Computed values

| crystal | space group | case | method | remark | S (300 K, doping 1e+18 cm⁻³) [uV/K] | S (300 K, doping 1e+19 cm⁻³) [uV/K] | S (300 K, doping 1e+20 cm⁻³) [uV/K] | S (300 K, doping 1e+21 cm⁻³) [uV/K] |
|---|---|---|---|---|---|---|---|---|
| InVO4-I | - | holes in the valence band | r2SCAN + SOC | - | 660 | 462 | 268 | 101 |
| Bi2(SeO3)2(SeO4) | C2/c | conduction electrons | HSE06 + SOC | - | -653 | -455 | -260 | -80 |
| KBN2H6 | P21 | electrons | r2SCAN + SOC | - | -596 | -399 | -209 | -67 |
| BaS3O9 | P21 | holes in the valence band | r2SCAN + SOC | The holes are so heavy that they may hop rather than move in bands, which the calculation assumes | 792 | 593 | 394 | 191 |
| BaMgAs2 | Fmm2 | holes in the valence band | r2SCAN + SOC | The undoped crystal's own electrons and holes change the coefficient by 10 μV/K or more up to 10²⁰ per cm³ at 300 K, up to 10²¹ at 600 K and up to 10²¹ at 900 K, and the second set's often at heavier doping and lower temperature too. Those values, of which some even have their sign reversed, hang on the gap, and on giving electrons and holes the same relaxation time. r2SCAN usually makes a gap too narrow. HSE06 gives these bands a gap of 0.12 eV | -108 | -117 | -77 | 106 |
| CdZnSeS | P3m1 | holes | r2SCAN + SOC | - | 473 | 285 | 144 | 53 |
| Sb2TeSe2 | R3m | holes | HSE06 + SOC | - | 320 | 167 | 138 | 38 |
| nadorite (PbSbO2Cl) | - | holes in the valence band | HSE06 + SOC | - | 594 | 396 | 202 | 51 |